{"formula": "La8W2Te4SeS", "sg": "C2/m", "case": "fixed La8Sb2Te4SeS cell", "xc": "HSE06", "mean density of states in a window of roughly ±0.4 eV centred on EF [states/eV per atom]": 0.488}
{"formula": "C14H4Te12", "sg": "P-1", "case": "at 3 GPa", "xc": "rVV10", "mean density of states in a window of roughly ±0.4 eV centred on EF [states/eV per atom]": 0.127}
{"formula": "Ti3ZrS3Se5", "sg": "Cm", "case": "at 4 GPa", "xc": "r2SCAN+D3(BJ)", "remark": "doubtful: the average over energy may be far from the value at the Fermi level itself, and can even change the other way", "mean density of states in a window of roughly ±0.4 eV centred on EF [states/eV per atom]": 0.242}
{"formula": "CsUTiTe5", "sg": "Pmma", "xc": "r2SCAN", "mean density of states in a window of roughly ±0.4 eV centred on EF [states/eV per atom]": 0.531, "spin polarization near the Fermi level [%]": 43.92, "largest on-site spin moment [μ_B]": 2.270}
{"formula": "Zr3P4", "sg": "I-43d", "xc": "LDA", "mean density of states in a window of roughly ±0.4 eV centred on EF [states/eV per atom]": 0.241}
{"formula": "Li2MnZrSe4", "sg": "P2/m", "case": "NSP calculation", "xc": "PBEsol", "mean density of states in a window of roughly ±0.4 eV centred on EF [states/eV per atom]": 0.729, "total energy relative to the ferromagnetically initialized calculation [meV per Mn atom]": 961.9}
{"formula": "C12H36Br2P4Tc", "sg": "I-42m", "case": "at 2 GPa", "xc": "rev-vdW-DF2", "mean density of states in a window of roughly ±0.4 eV centred on EF [states/eV per atom]": 0.061, "spin polarization near the Fermi level [%]": -66.56, "largest on-site spin moment [μ_B]": 0.772}
{"formula": "Ba2Ru3O8", "sg": "C2/m", "case": "biaxially strained by -3.6% in the (001) plane", "xc": "optB88-vdW", "mean density of states in a window of roughly ±0.4 eV centred on EF [states/eV per atom]": 0.653}
{"formula": "gamma-Ti3O5", "sg": "C2/c", "case": "-3.6% uniaxial strain along [100], other dimensions held", "xc": "GFN1-xTB (tight binding)", "mean density of states in a window of roughly ±0.4 eV centred on EF [states/eV per atom]": 1.325, "strain-induced change in total energy [meV atom⁻¹]": 8.572, "σ (uniaxial, tension positive) [GPa]": -8.660}
{"formula": "Hf4ZrMn5", "sg": "P4/mmm", "case": "moments aligned ferromagnetically", "xc": "WC", "mean density of states in a window of roughly ±0.4 eV centred on EF [states/eV per atom]": 1.287, "spin polarization near the Fermi level [%]": -45.67, "largest on-site spin moment [μ_B]": 0.828}
{"formula": "Ni12AlP3", "sg": "P4/mmm", "case": "at 12 GPa", "xc": "HSE06", "mean density of states in a window of roughly ±0.4 eV centred on EF [states/eV per atom]": 0.373}
{"formula": "InPd4BiSb2", "sg": "Cm", "case": "Cm configuration", "xc": "PBEsol", "mean density of states in a window of roughly ±0.4 eV centred on EF [states/eV per atom]": 0.462, "energy relative to the Imm2 ordering [meV atom⁻¹]": -8.427}
{"formula": "ZrPt2In", "sg": "P4/mmm", "xc": "PBEsol", "mean density of states in a window of roughly ±0.4 eV centred on EF [states/eV per atom]": 0.699, "energy relative to the Fm-3m ordering [meV atom⁻¹]": 144.5}
{"formula": "Sn4Zn4Te3Se5", "sg": "Cmm2", "case": "ordered Cmm2 structure with 42% unlike-atom pairs", "xc": "vdW-DF", "mean density of states in a window of roughly ±0.4 eV centred on EF [states/eV per atom]": 0.106}
{"formula": "CuCo5Ge3", "sg": "P63/mcm", "xc": "WC", "mean density of states in a window of roughly ±0.4 eV centred on EF [states/eV per atom]": 0.844, "spin polarization near the Fermi level [%]": -15.25, "largest on-site spin moment [μ_B]": 0.585}
{"formula": "Sc2CrAu9", "sg": "P4/mmm", "xc": "LAK", "mean density of states in a window of roughly ±0.4 eV centred on EF [states/eV per atom]": 0.551, "spin polarization near the Fermi level [%]": 2.96, "largest on-site spin moment [μ_B]": 4.039}